With DFT (LDA), we obtain for Nb2MoO8 (P1) a V/N of 13.6 Å^3/atom.